MoP2 (space group Cmc21), +1.6% biaxial strain in the (001) plane by r²SCAN => largest Mo–ligand distance in the first coordination shell 2.545 Å, (001) out-of-plane strain -1.028 %
CoRuMo (space group Amm2) by r²SCAN => largest Mo–ligand distance in the first coordination shell 2.875 Å
AgPtIr2Mo4 (space group Pmm2), +0.75% biaxial strain in the (001) plane by r²SCAN => largest Mo–ligand distance in the first coordination shell 2.871 Å, (001) out-of-plane strain -0.521 %
MoO3 (space group Cmcm) by r2SCAN+rVV10 => largest Mo–ligand distance in the first coordination shell 1.669 Å
Mo2W (space group P-1), at 10 GPa by r²SCAN => largest Mo–ligand distance in the first coordination shell 2.712 Å, volumetric change -3.175 %
Al6Ru2Mo (space group Fmmm), +0.5% biaxial strain in the (001) plane by r²SCAN => largest Mo–ligand distance in the first coordination shell 3.192 Å, (001) out-of-plane strain -0.397 %
Co2Mo3Fe9 (space group Amm2), at 10 GPa by r²SCAN (remark: doubtful) => largest Mo–ligand distance in the first coordination shell 2.886 Å, volumetric change -4.360 %
Ru6Mo (space group C2/m), -0.8% biaxial strain in the (001) plane by r²SCAN => largest Mo–ligand distance in the first coordination shell 2.719 Å, (001) out-of-plane strain 0.723 %
Rh3IrMo8Nb4 (space group Cm), -1.5% biaxial strain in the (001) plane by r²SCAN => largest Mo–ligand distance in the first coordination shell 3.180 Å, (001) out-of-plane strain 1.018 %
Mo3Ti4 (space group Cm), +1% biaxial strain in the (010) plane by r²SCAN => largest Mo–ligand distance in the first coordination shell 3.399 Å, (010) out-of-plane strain -0.729 %
Ni2Co4WMo (space group Cmmm), +1.2% biaxial strain in the (010) plane by r²SCAN => largest Mo–ligand distance in the first coordination shell 2.582 Å, (010) out-of-plane strain -1.382 %
MoW3Ge2Si6 (space group Pm), +1% uniaxial strain along [010] by r²SCAN => largest Mo–ligand distance in the first coordination shell 2.675 Å, average transverse strain -0.125 %
NbW3Mo (space group Fmm2), at 6 GPa by r²SCAN => largest Mo–ligand distance in the first coordination shell 2.741 Å, volumetric change -2.035 %
PtNiMo2 (space group Pmm2), at 6 GPa by r²SCAN => largest Mo–ligand distance in the first coordination shell 2.816 Å, volumetric change -2.066 %
Mo3S4Se2 (space group Cm), -1.5% biaxial strain in the (001) plane by HSE06+D3 => largest Mo–ligand distance in the first coordination shell 2.511 Å, (001) out-of-plane strain 1.009 %
Mo2TiS6 (space group Cm), -1% biaxial strain in the (100) plane by r2SCAN+D3(BJ) => largest Mo–ligand distance in the first coordination shell 2.437 Å, (100) out-of-plane strain 0.855 %
Mo5Al (space group Cmmm), -0.75% biaxial strain in the (010) plane by r²SCAN => largest Mo–ligand distance in the first coordination shell 3.294 Å, (010) out-of-plane strain 0.803 %
Mo4W2Nb (space group C2/m), at 12 GPa by r²SCAN => largest Mo–ligand distance in the first coordination shell 2.753 Å, volumetric change -3.995 %
MoTiTa2Si4 (space group Pmm2), -1% uniaxial strain along [010] by r²SCAN => largest Mo–ligand distance in the first coordination shell 2.572 Å, average transverse strain 0.486 %
MoAu5 (space group P2/m), +1.6% biaxial strain in the (001) plane by GGA-PBEsol => largest Mo–ligand distance in the first coordination shell 2.985 Å, (001) out-of-plane strain -2.580 %
Co3Ag3Mo2 (space group Amm2) by GGA-PBEsol => largest Mo–ligand distance in the first coordination shell 2.846 Å
ReMo2S4Se2 (space group Cm), at 2 GPa by r2SCAN+D3(BJ) => largest Mo–ligand distance in the first coordination shell 2.522 Å, volumetric change -4.264 %
WMoSSe3 (space group Pm), +0.8% uniaxial strain along [010] by r2SCAN+D3(BJ) => largest Mo–ligand distance in the first coordination shell 2.536 Å, average transverse strain -0.139 %
AlWMo4 (space group C2/m), +1% biaxial strain in the (001) plane by r²SCAN => largest Mo–ligand distance in the first coordination shell 3.238 Å, (001) out-of-plane strain -0.820 %